At the r²SCAN+rVV10 level, Cu(111) grown on Pd(111), coincidence cell 2 shows a work of separation of 3.80 J/m², a minimum interfacial distance of 2.42 Å and a work function of the film minus that of the substrate of -0.251 eV.

According to r²SCAN+rVV10, Fm-3m Ca(110) on P21/c MoO2(10-1), fit 2 has a work of separation of 2.70 J/m², a minimum interfacial distance of 2.19 Å and a work function of the film minus that of the substrate of -1.89 eV.

According to r²SCAN+rVV10, Pm-3m LaPb3(100) on Fm-3m Li3Sb(110) (remark: this method failed a lab check: work of separation) has a work of separation of 0.899 J/m².

At the r²SCAN+rVV10 level, SrO(100) grown on BaHfN<sub>2</sub>(001) shows a work of separation of 0.522 J/m², a minimum interfacial distance of 2.84 Å and an interfacial dipole energy of -0.114 eV.

According to r²SCAN+rVV10, Pt(110) grown on La<sub>2</sub>Zr<sub>2</sub>O<sub>7</sub>(110) (remark: this method failed a lab check: work of separation) has a work of separation of 1.29 J/m².

At the r²SCAN+rVV10 level, P63mc ZnO(10-10) on R-3 MgTiO3(01-12), fit 2 shows a work of separation of 1.20 J/m², a minimum interfacial distance of 1.91 Å and an interfacial dipole energy of 0.139 eV.

At the r²SCAN+rVV10 level, Ir(100) grown on W<sub>2</sub>B(101), coincidence cell 3 shows a work of separation of 6.54 J/m², a minimum interfacial distance of 2.15 Å and a work function of the film minus that of the substrate of 1.29 eV.

At the r²SCAN+rVV10 level, SrF<sub>2</sub>(111) grown on Ba<sub>2</sub>OTe(001) shows a work of separation of 0.331 J/m², a minimum interfacial distance of 2.72 Å and an interfacial dipole energy of 0.0321 eV.

According to r²SCAN+rVV10, RuO<sub>2</sub>(101) grown on V<sub>2</sub>AlC(0001) has a work of separation of 5.14 J/m², a minimum interfacial distance of 1.77 Å and a work function of the film minus that of the substrate of 0.425 eV.

At the r²SCAN+rVV10 level, CaF<sub>2</sub>(110) grown on BaSrTi<sub>2</sub>O<sub>6</sub>(110) [perovskite (100)], coincidence cell 2 shows a work of separation of 1.04 J/m², a minimum interfacial distance of 2.00 Å and an interfacial dipole energy of -1.43 eV.

At the r²SCAN+rVV10 level, R-3m Pt3Te4(0001) on Fm-3m KH(100) (remark: this method failed a lab check: work of separation) shows a work of separation of 0.273 J/m².

According to r²SCAN+rVV10, TbZn(110) grown on hexagonal GaN(11-20) (remark: this method failed a lab check: work of separation) has a work of separation of 2.27 J/m².

According to r²SCAN+rVV10, Ru(10-10) grown on AlGa<sub>3</sub>N<sub>4</sub>(010) [wurtzite (11-20)] (remark: this method failed a lab check: work of separation) has a work of separation of 2.49 J/m².

At the r²SCAN+rVV10 level, TiAl(001) grown on MnGa(001) shows a work of separation of 5.12 J/m², a minimum interfacial distance of 2.80 Å and a work function of the film minus that of the substrate of -0.0756 eV.

At the r²SCAN+rVV10 level, YTaO<sub>4</sub>(010) grown on LuNbO<sub>4</sub>(010) shows a work of separation of 2.12 J/m², a minimum interfacial distance of 2.32 Å and an interfacial dipole energy of -0.243 eV.

At the r²SCAN+rVV10 level, P63/mmc WS2(0001) on P63/mmc GaS(0001) shows a work of separation of 0.268 J/m², a minimum interfacial distance of 3.56 Å and an interfacial dipole energy of 0.0329 eV.

According to r²SCAN+rVV10, Xe(100) grown on GaSb(100), coincidence cell 2 has a work of separation of 0.182 J/m², a minimum interfacial distance of 3.95 Å and an interfacial dipole energy of -0.347 eV.

According to r²SCAN+rVV10, NbSi<sub>2</sub>(0001) grown on Co<sub>2</sub>Si(101) has a work of separation of 4.71 J/m², a minimum interfacial distance of 2.17 Å and a work function of the film minus that of the substrate of -0.724 eV.

According to r²SCAN+rVV10, rhombohedral Al<sub>2</sub>O<sub>3</sub>(0001) grown on LaOF(101) has a work of separation of 1.60 J/m², a minimum interfacial distance of 1.79 Å and an interfacial dipole energy of 0.634 eV.

At the r²SCAN+rVV10 level, TiO<sub>2</sub>(110) [P4<sub>2</sub>/mnm] grown on MoSe<sub>2</sub>(0001) shows a work of separation of 0.315 J/m², a minimum interfacial distance of 3.10 Å and an interfacial dipole energy of 0.264 eV.

At the r²SCAN+rVV10 level, GeS(001) grown on InTaO<sub>4</sub>(010) shows a work of separation of 0.493 J/m², a minimum interfacial distance of 1.98 Å and an interfacial dipole energy of 0.0693 eV.

At the r²SCAN+rVV10 level, Fm-3m BaS(100) on Pcca BiGaO3(100) shows a work of separation of 0.808 J/m², a minimum interfacial distance of 2.56 Å and an interfacial dipole energy of -0.215 eV.

At the r²SCAN+rVV10 level, Fm-3m BaF2(111) on P4/nmm WO3(001) shows a work of separation of 0.193 J/m², a minimum interfacial distance of 2.75 Å and an interfacial dipole energy of 0.0835 eV.

At the r²SCAN+rVV10 level, Fm-3m Na2O(110) on F-43m CdTe(110) shows a work of separation of 0.640 J/m², a minimum interfacial distance of 2.18 Å and an interfacial dipole energy of -1.83 eV.

According to r²SCAN+rVV10, AlN(10-10) grown on RbLaO<sub>2</sub>(0001) has a work of separation of 0.225 J/m², a minimum interfacial distance of 3.31 Å and an interfacial dipole energy of 0.797 eV.

According to r²SCAN+rVV10, TiO<sub>2</sub>(100) [P4<sub>2</sub>/mnm] grown on SnO<sub>2</sub>(101) has a work of separation of 2.57 J/m², a minimum interfacial distance of 2.00 Å and an interfacial dipole energy of 0.213 eV.

At the r²SCAN+rVV10 level, Pm-3m KZnF3(110) on F-43m BeTe(110) shows a work of separation of 1.15 J/m², a minimum interfacial distance of 1.50 Å and an interfacial dipole energy of -0.147 eV.

According to r²SCAN+rVV10, NbSe<sub>2</sub>(0001) grown on cubic La(111), coincidence cell 4 has a work of separation of 2.46 J/m², a minimum interfacial distance of 2.92 Å and a work function of the film minus that of the substrate of 2.29 eV.

According to r²SCAN+rVV10, CaF<sub>2</sub>(110) grown on SnO<sub>2</sub>(110), coincidence cell 2 has a work of separation of 1.06 J/m², a minimum interfacial distance of 2.02 Å and an interfacial dipole energy of -2.14 eV.

According to r²SCAN+rVV10, Fm-3m Pd(100) on Pm-3m KMgF3(100) (remark: this method failed a lab check: work of separation) has a work of separation of 0.717 J/m².

According to r²SCAN+rVV10, tetragonal PbTiO<sub>3</sub>(100) grown on MgGeP<sub>2</sub>(001) has a work of separation of 1.13 J/m², a minimum interfacial distance of 1.94 Å and an interfacial dipole energy of -0.727 eV.

According to r²SCAN+rVV10, Sr(10-11) grown on TiAlN<sub>2</sub>(001) [rock salt (100)] has a work of separation of 0.740 J/m², a minimum interfacial distance of 2.86 Å and a work function of the film minus that of the substrate of 0.936 eV.